Computed values

gaseous AlMeCl2(py), py: pyridine / PBE0-D3(BJ) / dipole moment 8.37 D / HOMO energy -7.62 eV / theoretical HOMO-LUMO gap 5.20 eV / zero-point energy 343.2 kJ/mol / standard entropy at 298 K 450 J/(mol K) / harmonic wavenumber of the strongest infrared band 674 cm-1
shorted FeCAP made of (001)-oriented Pca21 Hf₀.₅Zr₀.₅O₂ and (111)-oriented, zirconium-terminated ZrN electrodes, NaCl-type ZrN strained onto a cation-ordered film of 8 cation planes, sharp-interface monodomain model, polarization relative to the cubic CaF₂-type structure / TASK on r2SCAN+rVV10 geometries (remark: the same calculation in HSE06 missed its lab check; the electrode is strained by up to 6.7%; a band edge is near the Fermi level in r2SCAN+rVV10, so carriers may spill into the film) / electron barrier (interface that the polarization points away from) 1.04 eV / electron barrier (interface that the polarization points toward) 0.08 eV / hole barrier (interface that the polarization points away from) 4.27 eV / hole barrier (interface that the polarization points toward) 5.24 eV
reaction AlCpI* → Al(Cp)* + I* on Al-terminated Al3Ti(110) / harmonic transition-state theory on optB88-vdW//rev-vdW-DF2 (remark: the same calculation in rev-vdW-DF2 missed its lab check on barriers; only an estimate, as no saddle converged) / log10 of the forward rate constant in s⁻¹ (200 °C) 8.9 / log10 of the forward rate constant in s⁻¹ (300 °C) 9.4 / log10 of the forward rate constant in s⁻¹ (400 °C) 9.8 / log10 of the backward rate constant in s⁻¹ (300 °C, per site at unit coverages) 10.1
O loss from IrO(MeC(NMe)2)* on Ir(111) giving Ir(MeC(NMe)2)* + O*, Me-amd: N,N'-dimethylacetamidinate / r2SCAN+rVV10//rev-vdW-DF2 (remark: this method puts whole depositions too far uphill) / reaction energy (each species adsorbed separately) 0.34 eV